Computed values

| Crystal | Space group | Case | Theory | Remark | Result |
|---|---|---|---|---|---|
| ZB indium monophosphide | - | O_{P}-Si_{In}, charge +2, atom: Si with 1 O at 1.63 Å and 3 P at 2.30 to 2.35 Å, part of the defect | r2SCAN ΔSCF | such values missed their lab check; one k-point can split like atoms by about 0.3 eV; the frozen core may make Si's shifts 10 to 20% too large | Si 2p core-level binding energy shift relative to substitutional Si on the In site in charge state +1 0.31 eV; Si 2p initial-state CLS vs. Si_In (q = +1) 0.02 eV; final-state screening term in ΔEB(Si 2p) relative to Si_In(q = +1) 0.29 eV |
| amorphous Hf₀.₅Zr₀.₅O₂ on an amorphous SiO₂ substrate | - | Si atom (bonded to 3 O at 1.60 to 1.65 Å and 1 Si at 2.58 Å; 1.4 Å from the defect's centre; 3.4 Å into the amorphous SiO2 from the interface) at an O vacancy (charge 0; 3.1 Å into the amorphous SiO2 from the interface) in a stack | PBEsol ΔSCF on HSE06 geometries | atoms' shifts narrowly missed their lab check; one small model of the interface; the frozen core made Si's shifts 12% too large in test molecules | Si 2p XPS peak shift toward higher binding energy from the average position inside the amorphous SiO₂ before the defect is introduced -0.37 eV; initial-state Si 2p CLS vs. the mean line of the defect-free a-SiO₂ interior 0.30 eV; total minus initial-state Si 2p BE shift, both measured from the mean line inside the amorphous SiO₂ with the defect absent -0.67 eV |
| β-Si3N4 | P63/m | Pt on Si's site, charge -2, atom: Si with 4 N at 1.69 to 1.80 Å and 1 Pt at 2.42 Å, 2.4 Å from the defect | r2SCAN ΔSCF | such values missed their lab check; the ground state's spin is unsure; the frozen core may make Si's shifts 10 to 20% too large | Si 2p binding energy shift with respect to the pristine bulk -1.62 eV; initial-state contribution to the Si 2p core-level shift relative to the perfect crystal -1.39 eV; final-state contribution to the Si 2p core-level shift relative to the perfect crystal -0.23 eV |
| Si(001)–Si₃N₄ interface | - | Si atom (bonded to 3 N at 1.72 to 1.86 Å and 1 Si at 2.46 Å; 3.5 Å from the defect's centre; 0.3 Å into the amorphous Si3N4 from the interface) at interstitial H (charge +1; 0.4 Å into the Si from the interface) in a stack | HSE06 ΔSCF | atoms' shifts narrowly missed their lab check; one small model of the interface; the frozen core made Si's shifts 12% too large in test molecules | Si 2p BE shift vs. the same atom without the defect 0.36 eV |
| Si(001)–Si₄O₅N₂ interface | - | Si atom (bonded to 1 O at 1.62 Å, 2 N at 1.70 to 1.77 Å and 1 S at 2.12 Å; bonded to the added S; 3.6 Å into the amorphous Si4O5N2 from the interface) at an N dangling bond (backed by two Si) with S in place of the N (charge 0; 4.0 Å into the amorphous Si4O5N2 from the interface) in a stack | r2SCAN ΔSCF on HSE06 geometries | atoms' shifts narrowly missed their lab check; one small model of the interface; the frozen core made Si's shifts 12% too large in test molecules; includes this model's interface dipole | ΔEB(Si 2p) referenced to the mean EB inside the Si without the defect 2.92 eV |
| SiO₂-on-Si₃N₄ structure | - | Si atom (bonded to 3 N at 1.72 to 1.79 Å and 1 Si at 2.29 Å; bonded to the added Si; 6.2 Å into the amorphous Si3N4 from the interface) at interstitial Si (charge -2; 5.8 Å into the amorphous Si3N4 from the interface) in a stack | HSE06 ΔSCF | atoms' shifts narrowly missed their lab check; one small model of the interface; includes a wider rearrangement of the stack; a bond of the stack has broken; the frozen core made Si's shifts 12% too large in test molecules | Si 2p XPS peak shift toward higher binding energy from the average position inside the amorphous Si₃N₄ before the defect is introduced -1.66 eV |
| diamond cubic elemental silicon | - | In_{Si}-Niᵢ, charge -1, atom: Si with 3 Si at 2.32 to 2.33 Å and 1 In at 2.53 Å, 2.5 Å from the defect | PBEsol ΔSCF on r2SCAN geometries | such values missed their lab check; one k-point can split like atoms by about 0.3 eV; the frozen core may make Si's shifts 10 to 20% too large | Si 2p binding energy shift with respect to the pristine bulk -0.76 eV |
| Si(110)–SiO₂ interface | - | Si atom (bonded to 1 H at 1.51 Å, 1 O at 1.68 Å and 2 Si at 2.32 to 2.35 Å; bonded to the added H; 0.3 Å into the Si from the interface) at interstitial H (charge -1; 1.1 Å into the amorphous SiO2 from the interface) in a stack | HSE06 ΔSCF | atoms' shifts narrowly missed their lab check; one small model of the interface; the frozen core made Si's shifts 12% too large in test molecules | ΔEB(Si 2p) referenced to the mean EB inside the Si without the defect 0.14 eV |
| Al₀.₂₅Ga₀.₇₅N with Si₃N₄ films on its polar faces | - | Si atom (bonded to 4 N at 1.68 to 1.89 Å; 3.3 Å from the defect's centre; 5.0 Å into the amorphous Si3N4 from the interface at the N face (000-1) of Al0.25Ga0.75N) at an N vacancy (charge +3; 3.7 Å into the amorphous Si3N4 from the interface at the N face (000-1) of Al0.25Ga0.75N) in a stack | PBEsol ΔSCF on HSE06 geometries | atoms' shifts narrowly missed their lab check; one small model of the interface; includes a wider rearrangement of the stack; atoms move off their sites; a bond of the stack has broken; the frozen core made Si's shifts 12% too large in test molecules | Si 2p BE shift vs. the same atom without the defect 1.23 eV; Si 2p ΔBE, initial-state part (with defect minus without, same atom) 1.23 eV; core-hole screening contribution to the Si 2p shift with respect to the same atom in the absence of the defect 0.00 eV |
| HfO₂/SiO₂ on a (001)-oriented silicon substrate | - | Si atom (bonded to 3 Si at 2.31 to 2.33 Å and 1 Sb at 2.54 Å; bonded to the added Sb; 2.1 Å into the Si from the Si/SiO2 interface at the channel's upper face) at a Si dangling bond (backed by two Si and one O) with Sb in place of the Si (charge 0; 0.3 Å into the Si from the Si/SiO2 interface at the channel's upper face) in a stack | HSE06 ΔSCF | atoms' shifts narrowly missed their lab check; one small model of the interface; the frozen core made Si's shifts 12% too large in test molecules | Si 2p BE shift vs. the same atom without the defect 0.09 eV |
| A-lanthanum sesquioxide | - | N_{O}-Si_{La}, charge 0, on the O site with 4 La at 2.37 to 2.45 Å, atom: Si with 3 O at 1.68 to 1.71 Å, 1 N at 1.71 Å and 1 La at 3.19 Å, part of the defect | HSE06 ΔSCF on r2SCAN geometries | such values missed their lab check; the frozen core may make Si's shifts 10 to 20% too large | Si 2p core-level binding energy shift relative to substitutional Si on the La site in charge state +1 -0.76 eV |
| a-SiO₂/a-InGaZnO₄ stack (model 2) | - | Si atom (bonded to 3 O at 1.60 to 1.63 Å and 1 N at 1.74 Å; bonded to the added N; 3.3 Å into the amorphous SiO2 from the interface) at an O vacancy with added N (charge +1; 1.6 Å into the amorphous SiO2 from the interface) in a stack | r2SCAN ΔSCF on HSE06 geometries | atoms' shifts narrowly missed their lab check; one small model of the interface; the frozen core made Si's shifts 12% too large in test molecules | Si 2p XPS peak shift toward higher binding energy from the average position inside the amorphous SiO₂ before the defect is introduced -0.06 eV |
| SiO₂/4H-SiC (polar faces) | - | Si atom (bonded to 3 C at 1.94 to 1.96 Å and 1 Si at 2.59 Å; 1.6 Å from the defect's centre; 0.5 Å into the 4H-SiC from the interface at the Si face (0001) of 4H-SiC) at an O vacancy with added F (charge -1; 0.8 Å into the amorphous SiO2 from the interface at the Si face (0001) of 4H-SiC) in a stack | HSE06 ΔSCF | atoms' shifts narrowly missed their lab check; one small model of the interface; the passivant doesn't stay bonded at the defect; the frozen core made Si's shifts 12% too large in test molecules | Si 2p BE shift vs. the same atom without the defect -0.95 eV |
| bixbyite yttrium sesquioxide | - | N_{O}-Si_{Y}, charge 0, on the Y site with 6 O at 2.25 to 2.33 Å, atom: Si with 3 O at 1.72 to 1.73 Å and 1 N at 1.74 Å, part of the defect | r2SCAN ΔSCF | such values missed their lab check; the frozen core may make Si's shifts 10 to 20% too large | Si 2p core-level binding energy shift relative to substitutional Si on the Y site in charge state +1 -0.99 eV; Si 2p initial-state CLS vs. Si_Y (q = +1) -0.73 eV; final-state screening term in ΔEB(Si 2p) relative to Si_Y(q = +1) -0.26 eV |
| SiO2 on Si0.75Ge0.25(001) strained to Si | - | Si atom (bonded to 3 Si at 2.32 to 2.37 Å and 1 Ge at 2.41 Å; 3.9 Å from the defect's centre; 6.3 Å into the Si0.75Ge0.25 from the interface) at a Ge vacancy (charge -2; 6.3 Å into the Si0.75Ge0.25 from the interface) in a stack | HSE06 ΔSCF | atoms' shifts narrowly missed their lab check; one small model of the interface; the alloy is an ordered stand-in; the frozen core made Si's shifts 12% too large in test molecules | shift in the silicon 2p core-electron binding energy from its mean inside the pristine Si₀.₇₅Ge₀.₂₅ -0.86 eV |
| fully strained Si₀.₇₅Ge₀.₂₅ on Si(001) | - | Si atom (bonded to 3 Si at 2.36 to 2.50 Å; 2.0 Å from the defect's centre; 7.8 Å into the Si from the other interface) at a Si vacancy (charge 0; 7.5 Å into the Si from the interface) in a stack | HSE06 ΔSCF | atoms' shifts narrowly missed their lab check; one small model of the interface; the frozen core made Si's shifts 12% too large in test molecules | Si 2p BE shift vs. the same atom without the defect 0.04 eV |
| layer of (001)-oriented m-HfO₂ with an amorphous SiO₂ underlayer | - | Si atom (bonded to 1 H at 1.50 Å and 3 O at 1.61 to 1.63 Å; bonded to the added H; 1.1 Å into the amorphous SiO2 from the interface) at interstitial H (charge -1; 0.5 Å into the amorphous SiO2 from the interface) in a stack | r2SCAN ΔSCF on HSE06 geometries | atoms' shifts narrowly missed their lab check; one small model of the interface; the frozen core made Si's shifts 12% too large in test molecules | Si 2p BE shift vs. the same atom without the defect -0.86 eV |
| 4H-SiC | P63mc | Co on Si's site, 4H polytype, charge +1, on the Si site with 4 C at 1.89 to 1.90 Å, atom: Si with 4 C at 1.87 to 1.91 Å, 3.1 Å from the defect | PBEsol ΔSCF on r2SCAN geometries | such values missed their lab check; the frozen core may make Si's shifts 10 to 20% too large | Si 2p core-level shift relative to the same site in the perfect crystal 0.35 eV; Si 2p core-level binding energy shift relative to the average over Si sites in the perfect crystal 0.37 eV |
| zinc-blende gallium monoarsenide | - | Si_{As}-Liᵢ, charge 0, atom: Si with 4 Ga at 2.38 to 2.42 Å and 1 Li at 2.46 Å, part of the defect | HSE06 ΔSCF on r2SCAN geometries | such values missed their lab check; one k-point can split like atoms by about 0.3 eV; the frozen core may make Si's shifts 10 to 20% too large | Si 2p core-level binding energy shift relative to substitutional Si on the Ga site in charge state +1 -2.62 eV |
| Hf0.5Zr0.5O2/SiO2 on Si(001) | - | Si atom (bonded to 4 O at 1.62 to 1.75 Å; 2.5 Å from the defect's centre; 1.7 Å into the amorphous SiO2 from the Si/SiO2 interface at the channel's lower face) at an O vacancy (charge +2; 1.7 Å into the amorphous SiO2 from the SiO2/Hf0.5Zr0.5O2 interface nearest the channel's lower face) in a stack | HSE06 ΔSCF | atoms' shifts narrowly missed their lab check; one small model of the interface; the frozen core made Si's shifts 12% too large in test molecules; includes this model's interface dipole; not converged with the cell's size | ΔEB(Si 2p) referenced to the mean EB inside the Si without the defect 5.16 eV |
| ZrO₂/SiO₂ on a (001)-oriented silicon substrate | - | Si atom (bonded to 1 H at 1.60 Å and 3 Si at 2.33 to 2.34 Å; bonded to the added H; 7.0 Å into the Si from the Si/SiO2 interface at the channel's upper face) at interstitial H (charge +1; 7.8 Å into the Si from the Si/SiO2 interface at the channel's lower face) in a stack | HSE06 ΔSCF | atoms' shifts narrowly missed their lab check; one small model of the interface; the frozen core made Si's shifts 12% too large in test molecules | ΔEB(Si 2p) referenced to the mean EB inside the Si without the defect 1.05 eV |
| Al2O3 on 4H-SiC(0001) | - | Si atom (bonded to 4 C at 1.87 to 1.94 Å; 3.0 Å from the defect's centre; 3.4 Å into the 4H-SiC from the interface at the Si face (0001) of 4H-SiC) at interstitial H (charge +1; 4.6 Å into the 4H-SiC from the interface at the Si face (0001) of 4H-SiC) in a stack | r2SCAN ΔSCF on HSE06 geometries | atoms' shifts narrowly missed their lab check; one small model of the interface; the frozen core made Si's shifts 12% too large in test molecules | Si 2p BE shift vs. the same atom without the defect 0.88 eV |
| pseudomorphic Si0.5Ge0.5 on Si(001) | - | Si atom (bonded to 1 H at 1.65 Å, 3 Si at 2.32 to 2.34 Å and 1 Ge at 2.58 Å; bonded to the added H; 6.6 Å into the Si0.5Ge0.5 from the interface) at interstitial H (charge -1; 7.5 Å into the Si0.5Ge0.5 from the interface) in a stack | HSE06 ΔSCF | atoms' shifts narrowly missed their lab check; one small model of the interface; the frozen core made Si's shifts 12% too large in test molecules | shift in the silicon 2p core-electron binding energy from its mean inside the pristine Si₀.₅Ge₀.₅ -0.46 eV |
| amorphous Al2O3 on amorphous SiO2 | - | Si atom (bonded to 4 O at 1.59 to 1.83 Å; 2.3 Å from the defect's centre; 2.2 Å into the amorphous SiO2 from the interface) at an O vacancy (charge +2; 3.1 Å into the amorphous SiO2 from the interface) in a stack | PBEsol ΔSCF on HSE06 geometries | atoms' shifts narrowly missed their lab check; one small model of the interface; atoms move off their sites; the frozen core made Si's shifts 12% too large in test molecules; not converged with the cell's size | Si 2p XPS peak shift toward higher binding energy from the average position inside the amorphous SiO₂ before the defect is introduced 1.80 eV; initial-state Si 2p CLS vs. the mean line of the defect-free a-SiO₂ interior 1.95 eV |
| Si(001)–HfO₂ interface | - | Si atom (bonded to 1 O at 1.77 Å, 2 Si at 2.42 to 2.43 Å and 1 Hf at 3.08 Å; 1.3 Å from the defect's centre; 0.1 Å into the Si from the interface) at an O vacancy (charge 0; 1.0 Å into the amorphous HfO2 from the interface) in a stack | PBEsol ΔSCF on HSE06 geometries | atoms' shifts narrowly missed their lab check; one small model of the interface; the frozen core made Si's shifts 12% too large in test molecules | Si 2p BE shift vs. the same atom without the defect -0.88 eV; Si 2p ΔBE, initial-state part (with defect minus without, same atom) -0.50 eV; core-hole screening contribution to the Si 2p shift with respect to the same atom in the absence of the defect -0.38 eV |
| HfO₂/SiO₂/Si₀.₇₅Ge₀.₂₅(001) (channel strained to Si) | - | Si atom (bonded to 1 H at 1.48 Å, 2 Si at 2.32 to 2.33 Å and 1 Ge at 2.38 Å; bonded to the added H; 1.6 Å into the Si0.75Ge0.25 from the Si0.75Ge0.25/SiO2 interface at the channel's upper face) at a Si vacancy with added 3 H (charge 0; spin moment 1 μB; 2.9 Å into the Si0.75Ge0.25 from the Si0.75Ge0.25/SiO2 interface at the channel's upper face) in a stack | HSE06 ΔSCF | atoms' shifts narrowly missed their lab check; one small model of the interface; the alloy is an ordered stand-in; the mean of any spin-split line; the frozen core made Si's shifts 12% too large in test molecules | Si 2p BE shift vs. the same atom without the defect -0.01 eV |
| h-boron nitride | - | B_{N}-Si_{B}, at the measured lattice, charge +1, atom: Si with 3 N at 1.70 to 1.92 Å and 1 B at 1.85 Å, part of the defect | r2SCAN ΔSCF | such values missed their lab check; the frozen core may make Si's shifts 10 to 20% too large | Si 2p core-level binding energy shift relative to substitutional Si on the B site in charge state +1 -0.91 eV; Si 2p initial-state CLS vs. Si_B (q = +1) -0.61 eV; final-state screening term in ΔEB(Si 2p) relative to Si_B(q = +1) -0.30 eV |
| wurtzite aluminium nitride | - | Sc_{Al}-Si_{Al}, charge -1, atom: Si with 3 N at 1.78 to 1.83 Å, 1 Al at 2.56 Å and 1 Sc at 2.59 Å, part of the defect | r2SCAN ΔSCF | such values missed their lab check; the frozen core may make Si's shifts 10 to 20% too large | Si 2p core-level binding energy shift relative to substitutional Si on the Al site in charge state +1 -2.65 eV; Si 2p initial-state CLS vs. Si_Al (q = +1) -2.15 eV; final-state screening term in ΔEB(Si 2p) relative to Si_Al(q = +1) -0.50 eV |